DFT results

compound, space group, case, functional, net magnetic moment μ [μB/atom]
Ni2Pd3Co2, "R3m, rhombohedral", -, GGA-PBEsol, 0.84
TlCrOsO6, P312, "(11-20) surface, 5.1 Å film", r²SCAN, 0.11